Computed values

HSE predicts that neutral Zr on the Zn site (Zr_Zn) in Zr4ZnGa (P4/mcc, no. 124) (24 atoms per supercell, pure elements as reference) (remark: doubtful: it includes the strain energy of another functional's geometry) has an energy of formation of 0.99 eV.